Computed values

| crystal | space group | system | lab value | functional | result |
|---|---|---|---|---|---|
| Th3Pt3Sb4 | I-43d | - | - | r2SCAN | crystallographic density D_x 11.98 g cm⁻³; energy relative to competing phases -220 meV/atom; cohesive energy E_c 5.76 eV per atom |
| tetragonal V₃Re₄Al | I4/mmm, tetragonal | (102) surface plane | - | r2SCAN | specific surface energy 3.38 J/m2 |
| monoclinic CaMnCrO₄ | Pc, monoclinic | - | - | r²SCAN+U | magnetic moment per atom 0.00 μ_B/atom |
| hexagonal Mg₂Zn | P6₃/mmc, hexagonal | - | - | r2SCAN | crystallographic density D_x 3.24 g cm⁻³; energy relative to competing phases 93 meV/atom; cohesive energy E_c 1.62 eV per atom; Fermi-level density of states 0.34 per eV per atom |
| Sc2Co3Al | P63/mmc | (10-13) surface | - | r2SCAN | specific surface energy 1.91 J/m2 |
| orthorhombic Ti₃O | Pmma, orthorhombic | (111) surface plane | - | r2SCAN | specific surface energy 2.27 J/m2 |
| tetragonal Ag₂Al | P4/nmm, tetragonal | - | Ag2Al (Mg type (hP2), P63/mmc): density = 8.12 g/cm³ | r2SCAN | crystallographic density D_x 8.00 g cm⁻³; cohesive energy E_c 3.10 eV per atom; Fermi-level density of states 0.323 per eV per atom |
| 2H-lanthanum dibromide | - | - | - | r²SCAN+D4 | bulk modulus 18 GPa |